A barium-on-lanthanum substitution in La2Au3GaAl4 (C222, No. 21) (site fraction 1/6) was studied in HSE06 (remark: doubtful: it includes the strain energy of another functional's geometry), where its substitution energy equals 1.42 eV.
Cl substituting for Se (site 1 of 2) in Li2BaSiSSe3 (Cm) (1 in 12) was studied in SOGGA, where its substitution energy equals 0.58 eV.
Se substituting for N (site 3 of 5) in Hf3Nb4C2N5 (P1) (1 in 10) was studied in LDA (remark: doubtful: it includes the strain energy of another functional's geometry), where its substitution energy equals 5.59 eV.
A tin-on-indium substitution in MgZr4InC2 (P-6m2, No. 187) (site fraction 1/4) was studied in HSE06, where its substitution energy equals -0.46 eV.
An oxygen-on-carbon substitution (next to 3 Hf and 3 Zr) in Hf2Zr2C3 (P-1, No. 2) (site fraction 1/12) was studied in PBEsol, where its substitution energy equals -3.66 eV.
Within rMS-RPBEl, a molybdenum-on-titanium substitution in TiRu2Ni2Al3 (Cm, No. 8) (site fraction 1/4) (remark: doubtful: it includes the strain energy of another functional's geometry) is found to have a substitution energy of 2.18 eV.
Within SOGGA, a tantalum-on-tungsten substitution in WRh3 (P63/mmc, No. 194) (site fraction 1/6) (remark: doubtful: it includes the strain energy of another functional's geometry) is found to have a substitution energy of -1.28 eV.
Within PET-OMat-S (machine-learned potential), a sulfur-on-selenium substitution in CdInAlSe4 (I-4, No. 82) (site fraction 1/20) is found to have a substitution energy of -0.15 eV.
A hafnium-on-tantalum substitution in Ta3Al2C (P4132, No. 213) (site fraction 1/12) was studied in MS-B86bl (remark: doubtful: it includes the strain energy of another functional's geometry), where its substitution energy equals -0.23 eV.
An indium-on-palladium substitution (11-fold site) in Ca2Pd6Ga (C2/m, No. 12) (site fraction 1/24) was studied in r2SCAN, where its substitution energy equals -0.30 eV.
Within vdW-DF2, Ga substituting for Zn (site 1 of 3) in Mg2Zn5O7 (C2/m) (1 in 15) (remark: doubtful: it includes the strain energy of another functional's geometry) is found to have a substitution energy of 1.26 eV.
A hafnium-on-molybdenum substitution in 2H-molybdenum ditelluride (site fraction 1/8) was studied in r2SCAN (remark: doubtful: it includes the strain energy of another functional's geometry), where its substitution energy equals -0.69 eV.
Within LDA, a selenium-on-sulfur substitution (site 2 of 2) in AgAlS2 (silver aluminium sulfide) (Pna21, No. 33) (site fraction 1/16) (remark: doubtful: it includes the strain energy of another functional's geometry) is found to have a substitution energy of 0.56 eV.
A copper-on-niobium substitution (site 2 of 2) in NbSe2 (niobium diselenide) (P63/mmc, No. 194) (site fraction 1/12) was studied in HSE06 (remark: doubtful: it includes the strain energy of another functional's geometry), where its substitution energy equals 4.14 eV.
Mo substituting for Hf (3-fold site) in Hf4SeS (P-6m2) (1 in 16) was studied in MS1, where its substitution energy equals 2.31 eV.
A cobalt-on-lithium substitution in LiScHf2O6 (R3, No. 146) (site fraction 1/4) was studied in r2SCAN, where its substitution energy equals 3.54 eV.